With OrbMol (a learned potential, on PBE0 structures), we obtain for the insertion Al(NH2) + H3Si–OH → H3Si–Al(NH2)–OH a ΔE‡_ins of 44.35 kJ mol⁻¹ and an energy change of the reaction of -136.74 kJ mol⁻¹.
With LDA (CP2K, on a learned potential's structure), we obtain for a Σ5(310) grain boundary in W with H in hole 1 a specific grain boundary resistance of 1.145 fΩ m².
With r2SCAN (VASP, four layers), we obtain for chemisorbed oxygen on Pt(111) with +1% lattice strain an adsorption energy of atomic oxygen at 1/4 monolayer coverage of -1.29 eV, an incremental adsorption energy of O from 1/4 to 1/2 ML coverage of -0.779 eV and an adsorption-induced work-function shift ΔΦ at θ = 1/4 ML of 0.12 eV.
Calculations on chemisorbed O on 1 ML of Pt on Ir-covered Pd(111) strained by +0.5% with the mean of r2SCAN and BEEF-vdW yield an adsorption energy of atomic oxygen at 1/4 monolayer coverage of -1.02 eV, an incremental adsorption energy of O from 1/4 to 1/2 ML coverage of -0.533 eV, an E_ads(O) from 1/2 to 1 ML of 0.362 eV, a ν(O–surface) at 1/4 ML coverage of 443 cm-1 and an energy to exchange the top two layers with adsorbed oxygen of -0.24 eV/atom.
Calculations on the P-for-Si substitution in layer 5 of wide a-Ti0.50(Si,Ge)0.50/Si0.5Ge0.5 interface sample 3 (site 3, NN: 1 Ge + 3 Si) with PET-MAD (a learned potential, unrelaxed) yield an energy of segregation from the bulk of -0.194 eV.
Calculations on P_Si at the a-Co0.50Si0.50/Si contact (plane 3, site 3, 4 Si neighbours, sample 2) with a tunnelling model on HSE06 + SOC yield a log10 of the specific contact resistance in Ω cm² of -9.31.
With PET-MAD (a learned potential), we obtain for B hopping along Si⁰-Si²⁺-O at a Si(001)/SiO2 interface, model B (entry 20: Si-Si 2.36 Å, Si-O-Si 142°) an energy difference for the hop (final minus initial) of -0.499 eV and a migration energy of 1.10 eV.
Calculations on chemisorbed oxygen on Th(111) with -3% lattice strain with PET-MAD (a learned potential) yield an adsorption energy of atomic oxygen at 1/4 monolayer coverage of -6.10 eV, an incremental adsorption energy of O from 1/4 to 1/2 ML coverage of -6.28 eV, an E_ads(O) from 1/2 to 1 ML of -6.18 eV and a ν(O–surface) at 1/4 ML coverage of 362 cm-1.
With PET-MAD (a learned potential), we obtain for chemisorbed O on 1 ML Ag/Ir(111) strained by +2% an adsorption energy of atomic oxygen at 1/4 monolayer coverage of -1.29 eV, an incremental adsorption energy of O from 1/4 to 1/2 ML coverage of 0.0767 eV, an E_ads(O) from 1/2 to 1 ML of 1.21 eV and a ν(O–surface) at 1/4 ML coverage of 428 cm-1.
Calculations on the Cu Σ3(111) grain boundary with S substituted at the tight site with PET-MAD (a learned potential) yield an average segregation energy per defect of 0.794 eV, a grain boundary energy per unit area of 2.33 J m⁻² and an excess free volume of 2.62 Å.
Calculations on a Σ5 twist (100) grain boundary in Cu with its tight atom taken out with PET-MAD (a learned potential) yield an average segregation energy per defect of -0.0753 eV and an excess free volume of 0.504 Å.
With PET-MAD (a learned potential), we obtain for Ru (10-13) GB (form 2) + tight-site vacancy an average segregation energy per defect of -0.918 eV, a grain boundary energy per unit area of 1.88 J m⁻² and an excess free volume of 0.442 Å.
With r2SCAN meta-GGA, we obtain for an amorphous Ti0.50(Si,Ge)0.50 contact on Si0.5Ge0.5 (sample 1) with B in place of the plane-1 Si atom at site 1 (adjacent to 1 Ti, 1 Ge and 3 Si) a volume change on adding the dopant of -10.9 Å³, a residual energy E_res after removing the dopant of 0.00034 eV and a magnitude of the residual volume change after removing the dopant of 0.016 Å³.
Calculations on sample 10 of the Si/amorphous Ti0.50Si0.50 junction with Si replaced by Se at site 4 of the film (neighbour shell of 5 Ti and 2 Si) with PET-MAD (a learned potential, unrelaxed) yield an energy of segregation from the bulk of -1.60 eV.
Calculations on the Si-doped Ir Σ19(331) grain boundary (interstitial site 1) with r2SCAN meta-GGA yield an average segregation energy per defect of -1.24 eV, a grain boundary energy per unit area of 0.19 J m⁻², an excess free volume of 0.828 Å and a specific grain boundary resistance of 0.7391 fΩ m².
With a tunnelling model on r2SCAN (VASP, relaxed), we obtain for As for Si in plane 4 (site 1, with 4 Si as neighbours) at a contact of amorphous Ti0.50Si0.50 on Si, wide sample 5 a log10 of the specific contact resistance in Ω cm² of -9.42.
With r2SCAN (our DFT code, four layers), we obtain for O/Al/Rh/Al(111) at -4.5% strain an adsorption energy of atomic oxygen at 1/4 monolayer coverage of -4.52 eV and an incremental adsorption energy of O from 1/4 to 1/2 ML coverage of -4.51 eV.
Calculations on a-Ti0.50Ge0.50/Ge contact sample 1 with interstitial As in the film (site 1, neighbors: 3 Ti, 5 Ge) with r2SCAN (VASP, unrelaxed, k points: 4) yield an energy of segregation from the bulk of 0.396 eV and a change in electron Schottky barrier height of -0.0441 eV.
With PET-MAD (a learned potential, unrelaxed), we obtain for sample 16 of the Si/amorphous Ti0.50Si0.50 junction with Si replaced by Sb at site 1 of the film (neighbour shell of 4 Ti and 2 Si) an energy of segregation from the bulk of -0.433 eV.
Calculations on Si hopping along Si²⁺-CH2(for O)-Si²⁺ at a Si(001)/SiO2 interface, model A (across 10: Si-O-Si 139°) with PET-MAD (a learned potential) yield an energy difference for the hop (final minus initial) of -0.0902 eV and a migration energy of 0.507 eV.
With a tunnelling model on r2SCAN (VASP, relaxed, spin orbit: False), we obtain for the Si0.5Ge0.5/amorphous Ti0.50(Si,Ge)0.50 interface (sample 9) with Sb in place of Si at site 2 of layer 4 (neighboring atoms: 1 Ge and 3 Si) a log10 of the specific contact resistance in Ω cm² of -9.52.
Calculations on Al for Si in plane 5 (site 3, with 4 Si as neighbours) at a contact of amorphous Ti0.50Si0.50 on Si, wide sample 3 with a tunnelling model on r2SCAN (VASP, unrelaxed) yield a log10 of the specific contact resistance in Ω cm² of -9.08.
Calculations on Ge hopping along Ge(for Si³⁺)-O-Si⁴⁺ at a Si(110)/SiO2 interface, model A (across 7: Si-O-Si 134°) at -0.1% strain with PET-MAD (a learned potential) yield a formation energy (reference: atom in c-Si) of 2.00 eV and an energy difference for the hop (final minus initial) of 1.49 eV.
Calculations on a Σ11(332) molybdenum grain boundary with carbon occupying interstice 1 and sulfur replacing the host atom at the spacious site with PET-MAD (a learned potential) yield an average segregation energy per defect of -1.33 eV, a grain boundary energy per unit area of -0.0365 J m⁻² and an excess free volume of 1.06 Å.